- VFe5Si4 (P4/mmm): r²SCAN V atomic magnetic moment μ(V) 0.43 Bohr magnetons